Within r2SCAN, hexagonal Fe4BP (space group P-6) is found to have a ρ_calc of 7.23 g/cm3, an E_hull (compound itself excluded from the hull) of 20 meV atom⁻¹, an energy of cohesion of 4.97 eV per atom and a total density of states (TDOS) at EF of 0.43 per eV per atom.
hexagonal Sc3Al (space group P63/mmc) was studied in r2SCAN, where its ρ_calc equals 3.08 g/cm3, its E_hull (compound itself excluded from the hull) equals -13 meV atom⁻¹, its energy of cohesion equals 4.21 eV per atom and its total density of states (TDOS) at EF equals 0.84 per eV per atom.
KGdRu4Ge4 (space group P4/mmm) was studied in PBE, where its ρ_calc equals 7.47 g/cm3, its E_hull (compound itself excluded from the hull) equals 56 meV atom⁻¹, its energy of cohesion equals 5.02 eV per atom and its total density of states (TDOS) at EF equals 0.68 per eV per atom.
rhombohedral RbCN (space group R3m) was studied in PBEsol, where its ρ_calc equals 2.92 g/cm3. In experiments on RbCN (cubic, Fm-3m), the density is 2.32 g/cm³.
cubic Zr2Ir6B (space group Fm-3m) was studied in PBE, where its ρ_calc equals 16.73 g/cm3, its E_hull (compound itself excluded from the hull) equals -125 meV atom⁻¹, its energy of cohesion equals 7.78 eV per atom and its total density of states (TDOS) at EF equals 0.40 per eV per atom.
TiFeCo2Al2 (space group P3m1) was studied in r2SCAN, where its ρ_calc equals 6.50 g/cm3 and its energy of cohesion equals 4.80 eV per atom.
monoclinic Na2InSbS4 (space group P2/m) was studied in r2SCAN, where its ρ_calc equals 3.87 g/cm3 and its E_hull (compound itself excluded from the hull) equals 43 meV atom⁻¹.
cubic K2LiInF6 (space group Fm-3m) was studied in r2SCAN, where its ρ_calc equals 3.77 g/cm3, its E_hull (compound itself excluded from the hull) equals -11 meV atom⁻¹ and its energy of cohesion equals 4.13 eV per atom.
Within r²SCAN+rVV10, tetragonal LiHgCl3 (space group I-4m2) is found to have a ρ_calc of 4.39 g/cm3, an E_hull (compound itself excluded from the hull) of 50 meV atom⁻¹ and an energy of cohesion of 2.57 eV per atom.
Within r2SCAN, triclinic NbVMoO8 (space group P1) is found to have a ρ_calc of 4.11 g/cm3, an E_hull (compound itself excluded from the hull) of 47 meV atom⁻¹ and an energy of cohesion of 6.02 eV per atom.
Within r²SCAN+U, monoclinic MnSbF8 (space group C2/c) is found to have a ρ_calc of 4.06 g/cm3 and an E_hull (compound itself excluded from the hull) of 40 meV atom⁻¹.
hexagonal KLiTe (space group P63/mmc) was studied in PBE, where its ρ_calc equals 3.02 g/cm3, its E_hull (compound itself excluded from the hull) equals 41 meV atom⁻¹ and its energy of cohesion equals 2.68 eV per atom.
Within r²SCAN+U, monoclinic Na5Al3Cr2O10 (space group C2/m) is found to have a ρ_calc of 3.93 g/cm3 and an E_hull (compound itself excluded from the hull) of 19 meV atom⁻¹.
Sr2MnNbO6 (space group I4/mmm) was studied in r2SCAN, where its ρ_calc equals 5.55 g/cm3 and its energy of cohesion equals 5.99 eV per atom.
Ca3TlN (space group Pm-3m) was studied in r2SCAN, where its ρ_calc equals 4.73 g/cm3, its E_hull (compound itself excluded from the hull) equals 27 meV atom⁻¹, its energy of cohesion equals 3.39 eV per atom and its total density of states (TDOS) at EF equals 0.55 per eV per atom.
Within r2SCAN, trigonal GdCmO3 (space group P3m1) is found to have a ρ_calc of 10.28 g/cm3, an E_hull (compound itself excluded from the hull) of 23 meV atom⁻¹ and an energy of cohesion of 6.85 eV per atom.
Within r²SCAN+rVV10, trigonal NbSi2CN3 (space group P3m1) is found to have a ρ_calc of 4.45 g/cm3, an energy of cohesion of 6.25 eV per atom and a total density of states (TDOS) at EF of 0.079 per eV per atom.
orthorhombic platinum difluoride (space group Immm) was studied in r²SCAN+rVV10, where its ρ_calc equals 10.29 g/cm3, its E_hull (compound itself excluded from the hull) equals 144 meV atom⁻¹, its energy of cohesion equals 3.70 eV per atom and its total density of states (TDOS) at EF equals 0.20 per eV per atom.
Within r2SCAN, tetragonal Ni2ZrS4 (space group I41/a) is found to have a ρ_calc of 4.86 g/cm3 and an energy of cohesion of 4.83 eV per atom.
Within r²SCAN+rVV10, tetragonal niobium diiodide (space group I4/mmm) is found to have a ρ_calc of 4.61 g/cm3, an E_hull (compound itself excluded from the hull) of 77 meV atom⁻¹, an energy of cohesion of 3.75 eV per atom and a total density of states (TDOS) at EF of 0.40 per eV per atom.
rhombohedral SrAcAsTe (space group R3m) was studied in r2SCAN, where its ρ_calc equals 6.03 g/cm3, its E_hull (compound itself excluded from the hull) equals 55 meV atom⁻¹ and its energy of cohesion equals 4.47 eV per atom.
Within r2SCAN, Zr3TaC2N2 (space group R-3m) is found to have a ρ_calc of 8.74 g/cm3, an E_hull (compound itself excluded from the hull) of -3 meV atom⁻¹, an energy of cohesion of 7.66 eV per atom and a total density of states (TDOS) at EF of 0.29 per eV per atom.
Within r2SCAN, monoclinic LiBaSi2BO7 (space group C2) is found to have a ρ_calc of 3.92 g/cm3, an E_hull (compound itself excluded from the hull) of 10 meV atom⁻¹ and an energy of cohesion of 6.23 eV per atom.
orthorhombic WHBr2 (space group Cmcm) was studied in r²SCAN+U+rVV10, where its ρ_calc equals 6.09 g/cm3.